tetragonal Al₄NPAs₂ in P4̄2m, (001) in-plane biaxial strain of +1% by DFT (PBEsol) -> lowest ω_opt(Γ) (< 0 if imaginary) 102.9 cm^-1